Simulation summary

a-InGaZnO4 (low density, 5.24 g/cc), O atom (bonded to 1 In and 2 Zn at 1.92 to 2.04 Å), defect-free, melt-quenched sample 4 / r2SCAN (remark: such values missed their lab check; a learned potential made the glass; the sign means little, as η is near 1) / quadrupole coupling C_Q of ¹⁷O: 3.53 MHz / field-gradient asymmetry η: 0.98